{"compound": "LaYMn2Ru2P4", "space_group": "No. 21", "method": "DFT (PBEsol)", "theoretical energy gap [eV]": 0.00}
{"compound": "Ti2V3Cu", "space_group": "R-3m", "method": "hybrid DFT (HSE06)", "lowest q = 0 optical phonon frequency ν_opt (minus sign if imaginary) [1/cm]": 115.2}
{"compound": "CsKAg2Te2", "space_group": "P-3m1", "method": "DFT (PBEsol)", "ΘD (elastic) [K]": 175.7}
{"compound": "Hf2ZnIn", "space_group": "No. 123", "method": "DFT (PBEsol)", "intrinsic resistivity at 300 K [uOhm cm]": 28.4}
{"compound": "AlY2Sc", "space_group": "P4/mmm", "method": "PET-MAD-S 1.6 (machine-learned potential)", "remark": "doubtful: it relaxed to a cell whose proportions differ from the given one's by over 8%", "cell volume per atom [Å³/atom]": 26.6}
{"compound": "Ba4PIBr4", "space_group": "Cm", "method": "DFT (PBEsol)", "remark": "doubtful: the cell and its end members may not have kept one structure", "formation energy referenced to the C2/m phases of Ba4PI5 and Ba4PBr5 [meV per atom]": 4.211}
{"compound": "WMoSe3Te", "space_group": "No. 156", "method": "r2SCAN+D3(BJ)", "E_form [eV atom⁻¹]": -0.55}
{"compound": "Pb3Zn2Te5", "space_group": "I-4m2", "method": "BLYP", "cell volume per atom [Å³/atom]": 43.8}
{"compound": "MgZn3Se3Te", "space_group": "No. 160", "method": "DFT (r2SCAN)", "average electron effective mass [m0]": 0.15}
{"compound": "CuPbGeAs3", "space_group": "No. 1", "method": "DFT (r2SCAN)", "calculated density [g cm⁻³]": 6.402, "mean nearest-neighbour distance [Å]": 2.441, "unit-cell parameter a [Å]": 7.104, "cell parameter along the b axis [Å]": 7.114, "lattice constant c [Å]": 7.132, "mean Ge–neighbor distance (4 nearest neighbors) [Å]": 2.477}
{"compound": "AgCu", "space_group": "Pmma", "method": "DFT (PBEsol)", "E_form [eV atom⁻¹]": 0.11}
{"compound": "TiCrNiAl", "space_group": "F-43m", "system": "+2.4% uniaxial strain along [001]", "method": "MACE-MPA-0 (machine-learned potential)", "lowest q = 0 optical phonon frequency ν_opt (minus sign if imaginary) [1/cm]": 178.8}
{"compound": "BeMg3SeTeS2", "space_group": "No. 8", "system": "uniaxial [010] strain of +1.6%, laterally clamped", "method": "GLLB-SC", "theoretical direct band gap [eV]": 4.660}
{"compound": "Li2InAlSe4", "space_group": "No. 82", "method": "rSCAN", "average electron effective mass [m0]": 0.29}
{"compound": "Y3HfCu2", "space_group": "No. 123", "method": "hybrid DFT (HSE06)", "theoretical energy gap [eV]": 0.00}
{"compound": "GaAl4P2As3", "space_group": "No. 44", "method": "GFN1-xTB (tight binding)", "ΘD (elastic) [K]": 359.6}
{"compound": "HfTiC2", "space_group": "Pmmn", "method": "DFT (PBEsol)", "lowest q = 0 optical phonon frequency ν_opt (minus sign if imaginary) [1/cm]": 151.6, "λ": 0.211, "electron mean free path λ (300 K) [nm]": 18.54}
{"compound": "NbMoN", "space_group": "No. 157", "method": "DFT (PBEsol)", "remark": "without LO-TO splitting", "ω_max(Γ) [1/cm]": 642}
{"compound": "Mg2Cd3ZnO6", "space_group": "No. 5", "method": "PBEsol0", "transverse sound velocity vt of the polycrystalline aggregate [km/s]": 2.317, "ΘD (elastic) [K]": 305.8}
{"compound": "LiNbO3-type lithium tantalate", "system": "(0001) biaxial strain, ε = +4.5%", "method": "DD-r2SCANH", "theoretical energy gap [eV]": 5.73, "measured": "unstrained LiTaO3 (R3c): band gap 4.7 eV"}
{"compound": "TaRu2RhAl2", "space_group": "No. 99", "method": "PET-OMat-S (machine-learned potential)", "Voigt–Reuss–Hill shear modulus [GPa]": 95.38, "VRH Young's modulus [GPa]": 247.3, "C11 [GPa]": 306.0, "C12 [GPa]": 153.6, "C13 [GPa]": 137.6, "C33 [GPa]": 353.1}
{"compound": "Cu2CaGeTe4", "space_group": "No. 121", "method": "HSE03", "theoretical energy gap [eV]": 1.26}
{"compound": "Co2Al2Ge", "space_group": "No. 164", "method": "DFT (PBEsol)", "N(E) within ~0.2 eV of EF [states/eV per atom]": 0.625, "Voigt–Reuss–Hill shear modulus [GPa]": 94.52, "VRH Young's modulus [GPa]": 237.6, "C11 [GPa]": 287.2, "C12 [GPa]": 123.9, "C13 [GPa]": 85.81}
{"compound": "MoRu2Ag", "space_group": "No. 123", "method": "RPA@r2SCAN", "remark": "doubtful: it includes the strain energy of another functional's geometry", "E_form [eV atom⁻¹]": 0.36}
{"compound": "SrCdC2N4", "space_group": "No. 166", "system": "(1,1) superlattice", "method": "optB88-vdW", "average electron effective mass [m0]": 0.68}
{"compound": "GeC", "space_group": "P-6m2", "system": "-3% biaxial strain in the (0001) plane, other dimensions held", "method": "DFT (PBEsol)", "lowest q = 0 optical phonon frequency ν_opt (minus sign if imaginary) [1/cm]": 96.02}
{"compound": "Y4AsP2Se", "space_group": "P2/m", "system": "+0.75% biaxial strain in the (001) plane", "method": "hybrid DFT (HSE06)", "theoretical energy gap [eV]": 0.00}
{"compound": "MnPSe", "space_group": "Pmn21", "method": "hybrid DFT (HSE06)", "theoretical direct band gap [eV]": 0.740, "directionally averaged hole effective mass (harmonic mean) [m0]": 0.583}
{"compound": "InBi2AsTa4O16", "space_group": "No. 1", "method": "hybrid DFT (HSE06)", "theoretical energy gap [eV]": 3.97}
{"compound": "CaZr2Pt3", "space_group": "No. 123", "method": "DFT (r2SCAN)", "N(E) within ~0.2 eV of EF [states/eV per atom]": 0.649, "Drude plasma energy ħω_p averaged over directions [eV]": 4.894, "ωp (basal plane) [eV]": 5.476, "Drude plasma frequency for light polarized along c [eV]": 3.448, "orientation-averaged ρλ product [10⁻¹⁶ Ω m²]": 11.45, "(ρλ)_ab [10⁻¹⁶ Ω m²]": 9.332}
{"compound": "Cd5S2Te3", "space_group": "Imm2", "method": "DFT (LDA)", "remark": "doubtful: the gap is so narrow that the bands may be crossed or inverted", "theoretical energy gap [eV]": 0.08}
{"compound": "Tl2ZrBr5I", "space_group": "No. 107", "method": "GW (G0W0 from PBE)", "theoretical energy gap [eV]": 3.97}